Calculated properties

crystal; system; theory; remark; classical barrier to electron trapping by the defect in charge state 0, from configuration-coordinate curves [eV]
m-HfO₂; nearest-neighbor Hᵢ–Hᵢ pair, net spin moment: 0 μB for charge 0, 1 μB for charge -1; DFT (r2SCAN); "one charge is never the lowest (negative U); one vibration describes it poorly; one charge would lose its carrier to a band; such barriers missed their lab check, and real ones can be far lower"; 0.63